Calculated properties

With r²SCAN, we obtain for a Zn atom (bonded to 5 O; to 4 O without the defect; 3.44 Å from the defect) at an O vacancy (charge +2; the missing O was bonded to 2 In and 2 Zn; nearest metals Zn at 2.2 Å, In at 2.5 Å, Zn at 2.6 Å, In at 2.6 Å and Zn at 3.3 Å) in amorphous In-Zn mixed oxide with a molar In-to-Zn ratio of 1:2 (remark: not checked against measurements; a learned potential made the glass; without the cell's charged background, about 0.2 eV higher per unit of positive charge; with the core hole its sign may differ) an initial-state Zn 1s core-level binding energy shift relative to the Zn average in the defect-free film of -0.25 eV and an initial-state Zn 1s core-level shift (CLS) from the same atom's binding energy in the pristine structure of -0.03 eV.

With r²SCAN, we obtain for a Zn atom (with a share of the trapped electrons; neighbours O at 1.98, 2.04 and 2.09 Å; nearest metal Zn at 2.44 Å; 2.46 Å from the defect) at interstitial H (charge -1; as a hydroxyl; nearest metals Zn at 2.4 Å, Zn at 2.5 Å, Zn at 2.5 Å, Zn at 2.8 Å and Zn at 3.1 Å) in amorphous Ga-Zn oxide (Ga:Zn = 1:5) (remark: not checked against measurements; a learned potential made the glass; it may ionize in a larger cell; metals trap two of the electrons, and in HSE06 such forms are almost never as stable as charge +1; without the cell's charged background, about 0.2 eV higher per unit of positive charge; with the core hole its sign may differ) an initial-state Zn 1s core-level binding energy shift relative to the Zn average in the defect-free film of 0.30 eV and an initial-state Zn 1s core-level shift (CLS) from the same atom's binding energy in the pristine structure of 0.47 eV.

With r²SCAN, we obtain for a Zn atom (bonded to 4 O; to 5 O without the defect; 3.78 Å from the defect) at interstitial H (charge -1; as H on metal; nearest metals Ga at 1.5 Å, Zn at 2.1 Å, Ga at 2.7 Å, Zn at 2.9 Å and Ga at 3.1 Å) in amorphous Ga-Zn mixed oxide with a molar Ga-to-Zn ratio of 1:1 (remark: not checked against measurements; a learned potential made the glass; usually not the lowest form at this charge; without the cell's charged background, about 0.2 eV higher per unit of positive charge; with the core hole its sign may differ) an initial-state Zn 1s core-level binding energy shift relative to the Zn average in the defect-free film of 0.23 eV and an initial-state Zn 1s core-level shift (CLS) from the same atom's binding energy in the pristine structure of 0.09 eV.

Calculations on a Zn atom (bonded to 4 O; 3.70 Å from the defect) at an O vacancy (charge +2; the missing O was bonded to 2 Ga and 2 Zn; nearest metals Zn at 2.1 Å, Ga at 2.5 Å, Zn at 2.5 Å, Ga at 3.3 Å and Ga at 3.3 Å) in amorphous InGaZnO_x (In/Ga/Zn molar ratio 1/3/6) with r²SCAN (remark: not checked against measurements; a learned potential made the glass; includes a lasting rearrangement of the glass; without the cell's charged background, about 0.2 eV higher per unit of positive charge; with the core hole its sign may differ) yield an initial-state Zn 1s core-level binding energy shift relative to the Zn average in the defect-free film of -0.21 eV and an initial-state Zn 1s core-level shift (CLS) from the same atom's binding energy in the pristine structure of -0.18 eV.

Calculations on a Zn atom (bonded to 4 O; 2.99 Å from the defect) at an O vacancy (charge 0; the missing O was bonded to 2 In and 2 Zn; nearest metals Zn at 1.7 Å, In at 1.8 Å, In at 2.1 Å, Zn at 2.3 Å and Zn at 3.0 Å) in amorphous In-Zn mixed oxide with a molar In-to-Zn ratio of 1:1 with r²SCAN (remark: not checked against measurements; a learned potential made the glass; with the core hole its sign may differ) yield an initial-state Zn 1s core-level binding energy shift relative to the Zn average in the defect-free film of 0.15 eV and an initial-state Zn 1s core-level shift (CLS) from the same atom's binding energy in the pristine structure of -0.10 eV.

Calculations on a Zn atom (bonded to 3 O; to 4 O without the defect; 1.67 Å from the defect) at an O vacancy with one H 2.7 Å away (charge -1; as H on metal; the missing O was bonded to 1 In, 1 Ga and 1 Zn; the metals nearest to the vacant site are Ga at 1.6 Å, Zn at 1.7 Å, In at 2.3 Å, Zn at 3.2 Å and Zn at 3.7 Å) in amorphous InGaZnO_x (In/Ga/Zn molar ratio 5/1/6) with r²SCAN (remark: not checked against measurements; a learned potential made the glass; it may ionize in a larger cell; metals trap two of the electrons, and in HSE06 such forms are almost never as stable as charge +1; without the cell's charged background, about 0.2 eV higher per unit of positive charge; with the core hole its sign may differ) yield an initial-state Zn 1s core-level binding energy shift relative to the Zn average in the defect-free film of 0.38 eV and an initial-state Zn 1s core-level shift (CLS) from the same atom's binding energy in the pristine structure of 0.69 eV.

Calculations on a Zn atom (bonded to 4 O; 3.85 Å from the defect) at an O vacancy with one H 2.2 Å away (charge -1; as H on metal; the missing O was bonded to 4 Zn; the metals nearest to the vacant site are Zn at 1.6 Å, Zn at 1.6 Å, Zn at 1.9 Å, Zn at 2.3 Å and Zn at 3.4 Å) in amorphous In-Zn mixed oxide with a molar In-to-Zn ratio of 1:5 with r²SCAN (remark: not checked against measurements; a learned potential made the glass; it may ionize in a larger cell; metals trap two of the electrons, and in HSE06 such forms are almost never as stable as charge +1; without the cell's charged background, about 0.2 eV higher per unit of positive charge; with the core hole its sign may differ) yield an initial-state Zn 1s core-level binding energy shift relative to the Zn average in the defect-free film of -0.19 eV and an initial-state Zn 1s core-level shift (CLS) from the same atom's binding energy in the pristine structure of -0.10 eV.

Calculations on a Zn atom (bonded to 4 O; 3.40 Å from the defect) at interstitial H (charge -1; as a hydroxyl; nearest metals Zn at 2.4 Å, Zn at 2.4 Å, Zn at 2.4 Å, Zn at 2.7 Å and Ga at 2.9 Å) in amorphous Ga-Zn mixed oxide with a molar Ga-to-Zn ratio of 1:2 with r²SCAN (remark: not checked against measurements; a learned potential made the glass; it may ionize in a larger cell; metals trap two of the electrons, and in HSE06 such forms are almost never as stable as charge +1; includes a lasting rearrangement of the glass; without the cell's charged background, about 0.2 eV higher per unit of positive charge; with the core hole its sign may differ) yield an initial-state Zn 1s core-level binding energy shift relative to the Zn average in the defect-free film of -0.34 eV and an initial-state Zn 1s core-level shift (CLS) from the same atom's binding energy in the pristine structure of 0.11 eV.